Formula, Symmetry, Case, Functional, Result
ZnGaAlO₄, Imma, zinc vacancy (V_Zn), DD-RSH-CAM, trap level Et − Ev (-/2-) 3.00 eV; trap depth Ec − Et (-/2-) 3.78 eV
Ba₅Ti₂N₆, P-1, "Ba–Ti exchange defect, charge: 0", r²SCAN, formation energy of a pair of neighbouring anti-site defects 2.71 eV
Ba₂LaFe₃O₉, P-3m1, "(10-11) surface plane, Ba-terminated, with O beneath, from the bulk band edges", r²SCAN, IP 4.3 eV
TaH, Cccm, "(111) surface, ending in H over 2 Ta", r²SCAN, Δz of surface H (positive away from the slab center) 0.13 Å
CsN₃O₄, Pca2₁, "(100) surface plane, O-terminated, with Cs and N beneath", r²SCAN, surface energy per unit area 0.1 J/m2
Ba2ZnSb2, Ibam, "(130) surface, ending in Ba over Sb and BaSb, from the bulk band edges", HSE06, IP 2.9 eV
Si₂ON₂, Cmc2₁, substitutional ruthenium impurity at the silicon site (Ru_Si), r2SCAN with HSE06 band edges, trap level Et − Ev (-/2-) 5.09 eV; trap depth Ec − Et (-/2-) 1.52 eV; trap level Et − Ev (2-/3-) 5.17 eV; trap depth Ec − Et (2-/3-) 1.44 eV; trap level Et − Ev (3-/4-) 6.36 eV; trap depth Ec − Et (3-/4-) 0.25 eV
Ba₂NbN₃, C2/c, "(001) surface plane, N-terminated, with Ba beneath, from the bulk band edges", r²SCAN, IP 4.0 eV
ordered Mg₀.₅Zn₀.₅O, Pmc2₁, magnesium vacancy (V_Mg), r2SCAN with HSE06 band edges, trap level Et − Ev (-/2-) 2.27 eV; trap depth Ec − Et (-/2-) 1.58 eV
Sb₄Te₂S, R-3m, "(0001) surface plane, Sb-terminated, with Sb beneath and, on the other side, Te-terminated, with Sb beneath", r2SCAN+rVV10, average surface energy 0.18 J/m2; cleavage energy per unit area 22.4 meV/Å^2; average isotropic surface stress (positive = tensile) 0.6 N/m
SrPd₃O₄, Pm-3n, "neutral oxygen vacancy (V_O), μ_O at the O-rich limit", r²SCAN, formation energy E_f 3.5 eV
C₃H₁₂NNaO₈P₂, P-1, "(101) surface plane, terminated by 2 H (out of H₂O), with O, Na, H₂O, H, O (out of H₂O) and H beneath, from the bulk band edges", r2SCAN+rVV10, IP 5.9 eV